Simulation summary

| Formula | Space group | Case | Method | Remark | κ$_L$ reduction at 300 K [%] | Additional thermal resistivity at 300 K [m K/kW] |
|---|---|---|---|---|---|---|
| ZnInGaO4 | R3m | Fe on Zn's site, ordered model, charge +2, 4 unpaired electrons, no free-carrier scattering, 1e20 defects/cm³, averaged over directions | PBEsol (partly with r2SCAN force constants) + T-matrix and Boltzmann transport | the same calculation in r2SCAN missed its lab check on dopants that give free carriers; the defect's scattering is probably a little low; leaves out scattering by the defect's spin or reorientation; the real, disordered material conducts heat much less well; probably a little high, from the phonon mesh | 18 | 9.5 |